r²SCAN on HSE06 geometries gives an indium–hydrogen defect pair (In_Hf–Hᵢ) in monoclinic hafnia (charge +1, spin 1/2, about C1 symmetry, nucleus: Hf with 7 O at 2.07 to 2.20 Å, 2.07 Å from the atom with the most spin) (remark: the isotropic part lacks core polarization) a ¹⁷⁷Hf Fermi contact hyperfine interaction of -21.3 MHz and an axial part (A∥ − A_iso)/2 of the ¹⁷⁷Hf hyperfine tensor of 0.69 MHz.

LAK on r²SCAN geometries predicts that a Ga atom (bonded to 4 O; 3.45 Å from the defect) at interstitial H (charge -1; as a hydroxyl; nearest metals Ga at 2.4 Å, Ga at 2.5 Å, In at 2.5 Å, Ga at 3.3 Å and Ga at 3.5 Å) in amorphous In-Ga-Zn oxide (In:Ga:Zn = 1:4:1) (remark: such values missed their lab check; a learned potential made the glass; the structure isn't a minimum in HSE06; metals trap two of the electrons, and in HSE06 such forms are almost never as stable as charge +1; includes a lasting rearrangement of the glass) has a ⁷¹Ga quadrupolar coupling constant C_Q of 7.1 MHz.

HSE06 predicts that palladium at the silicon position in 4H-silicon carbide (4H polytype, charge -2, spin 1, on the hexagonal site of Si, about C3v symmetry, nucleus: C with 3 Si at 1.80 Å and 1 Pd at 2.14 Å, 2.14 Å from the atom with the most spin) (remark: the ground state is unsure) has a ¹³C hyperfine tensor eigenvalue with the smallest absolute value of -3.54 MHz, a ¹³C hyperfine tensor eigenvalue with the second-largest absolute value of -3.54 MHz, a ¹³C hyperfine tensor eigenvalue with the largest absolute value of -4.86 MHz and a core-polarization contribution to the ¹³C isotropic hyperfine coupling constant of -0.74 MHz.

transition-state theory with Eckart tunneling on r²SCAN-D4//ωB97X-D3(BJ) predicts that the gas-phase ligand exchange Rh(acac)(cod) + Al(CH3)2Cl → Rh(cod)Cl + Al(acac)(CH3)2 (acac: acetylacetonate, cod: 1,5-cyclooctadiene) (remark: not checked against measurements; overstated, as the saddle lies below the reactants) has a decadic logarithm of the reaction rate constant in cm³ per molecule per second at 100 °C in the high-pressure limit of -12.0, a decadic logarithm of the reaction rate constant in cm³ per molecule per second at 200 °C in the high-pressure limit of -13.0, a decadic logarithm of the reaction rate constant in cm³ per molecule per second at 300 °C in the high-pressure limit of -13.5 and a decadic logarithm of the reaction rate constant in cm³ per molecule per second at 400 °C in the high-pressure limit of -13.9.

r²SCAN ΔSCF on r²SCAN+rVV10 geometries gives a surface Ni atom (bonded to 9 Ni, and to Co of the adsorbate; 0.1 Å below the adsorbate-free surface's top heavy atom) beside the adsorbed product of the step CoCp(CO)2 → Co(C5H5)(CO)* + CO* on adsorbate-free Ni(111) (surface coverage 1.20 nm⁻²) (remark: its lab check passed, but had no case like this; the product may have lower forms; about the mean of a spin-split line) a Ni 2p3/2 chemical shift referenced to the substrate's own Ni 2p3/2 line of 0.04 eV, an initial-state component of the Ni 2p3/2 binding energy shift with respect to the substrate line of -0.08 eV and a final-state contribution to the Ni 2p3/2 core-level shift relative to the substrate peak of 0.12 eV.

LAK with a full core hole on r²SCAN geometries predicts that an O atom (neighbours Ga at 2.11 Å (which has 5 O), In at 2.16 Å (5 O), In at 2.18 Å (5 O), In at 2.20 Å (6 O); 3.09 Å from the defect) at an O vacancy (charge +2; the missing O was bonded to 1 Ga and 2 Zn; nearest metals Zn at 2.1 Å, Ga at 2.1 Å, Zn at 2.9 Å, In at 2.9 Å and Ga at 3.1 Å) in a-InGaZnO₄ (cooling rate 3 K/ps) (remark: such values missed their lab check; a learned potential made the glass; includes a lasting rearrangement of the glass) has an O K-edge XAS onset shift vs. the same atom in the defect-free structure of -0.69 eV and an O K-edge absorption centroid shift relative to the same atom without the defect of 0.02 eV.

r²SCAN+rVV10 predicts that the cobalt interstitial in 2H-molybdenum ditelluride (space group No. 194) has a QTAIM charge of the Co atom with the defect in the 0 charge state of -0.08 e and a QTAIM charge of the Co atom with the defect in the -1 charge state of -0.19 e.

PBE0-D3(BJ) on r²SCAN+rVV10 geometries predicts that one HF molecule in Si-rich hydrogenated amorphous silicon nitride (a-SiN:H, 13 at.% H, Si₅₂N₅₆H₁₆ supercell) (deepest energy well in a single cell, centered 2.36 Å from the closest atom of the undisturbed matrix, with a closest contact of 1.64 Å between H and N) (remark: not checked against measurements; the glass is a bond-switching model; for the intact gas, which may also react with the glass) has a solution energy (relative to the free gas, negative if bound) of -0.47 eV.

harmonic transition-state theory on optB88-vdW//rev-vdW-DF2 gives the reaction HCOOH* → COOH* + H* on Rh(111) precovered with 2.5 Me-amd per nm² (1.57 nm² cell, Me-amd: N,N'-dimethylacetamidinate) (remark: the same calculation in rev-vdW-DF2 missed its lab check on clean surfaces' barriers; the barrier may be too high, as the path starts above the reactants' lowest state) a log10 of the forward rate coefficient in s⁻¹ at 200 °C of 6.8, a log10 of the forward rate coefficient in s⁻¹ at 300 °C of 7.6, a log10 of the forward rate coefficient in s⁻¹ at 400 °C of 8.1 and a common logarithm of the rate constant of the back reaction in s⁻¹ per site, at 300 °C and unit coverages of 3.5.

HSE06 gives C on O's site next to Hf on Si's site in alpha-quartz SiO2 (space group P3221) (in its lowest form at each charge) (remark: the pair may not be bound; not checked against measurements) an Ω_rel at q = 0 of 33.1 Å^3.

r²SCAN with semicore states gives an In atom (bonded to 6 O at 2.13 to 2.33 Å) (the higher in coupling of 2 such) in a-InGaO (In:Ga = 3:1) (non-defective cell, melt-quench realization 6) (remark: such values missed their lab check, which had only other elements; a learned potential made the glass) a C_Q(¹¹⁵In) of -111 MHz.

ωB97M-V/SMD//B3LYP-D4 predicts that the aqueous cleavage of the Si-Ge bond of SiH-Ge at a corner of a ten-atom cage cut from silicon and capped with H, as on a (111) face, with Si elsewhere (a cluster model of SiGe) by HF2⁻ (3 further explicit waters, etchant at 1 mol/L, associative path) (remark: this method missed its lab check) has an electronic energy of the pre-reaction complex with respect to the separated reactants of -25.2 kJ/mol, an electronic energy of the Si–F bond-forming first transition state with respect to the separated reactants of 0.3 kJ/mol, a ΔEel (separated reactants → INT1 adduct) of -5.6 kJ/mol, an electronic energy of the second intermediate (bond cleaved, new group on the central atom) relative to the separated reactants of 17.7 kJ/mol, an electronic energy of the third saddle point (H transfer) relative to the separated-reactant limit of 29.7 kJ/mol and an electronic energy of the product complex relative to the isolated reactants of -84.4 kJ/mol.